Calculations on GaNbF8 [Amm2] (cell parameters taken from InNbF8) with HSE06+D3 yield a calculated Eg (direct) of 5.683 eV and a median photon energy of the optical transitions of 12.63 eV.
With MVS, we obtain for In2SSeTe [Pm] a calculated Eg (direct) of 1.269 eV.
Calculations on C16H11ClO [P1] (+1% biaxial strain parallel to (001), zero out-of-plane strain) with CAM-B3LYP yield a calculated Eg (direct) of 5.817 eV.
With GGA-PBEsol, we obtain for BaAg2GeSSe3 [Cm] a calculated Eg (direct) of 0.987 eV.